First-principles data

formula	space group	theory	remark	enthalpy of mixing ΔH_mix from the Pm end members In₅Ga₃P₃Sb₅ and In₅Al₃P₃Sb₅ [meV per atom]
monoclinic In₅AlGa₂P₃Sb₅	Pm, No. 6	r²SCAN0	doubtful: it includes the strain energy of another functional's geometry	-4.990